Computed values

crystal & system & method & remark & C_Q(¹⁷O) [MHz] & EFG tensor asymmetry \\
\hline
low-density amorphous InGaZnO$_4$ (5.53 g/cm³) & O atom (bonded to 4 In; 3.62 Å from the defect) at an O vacancy holding one H (charge +1; as H on metal; the missing O was bonded to 1 In and 2 Zn; nearest metals Zn at 1.5 Å, Zn at 1.6 Å, In at 2.5 Å, Ga at 2.9 Å and Zn at 3.4 Å) & DFT (r2SCAN) & such values missed their lab check; a learned potential made the glass & 3.18 & 0.36 \\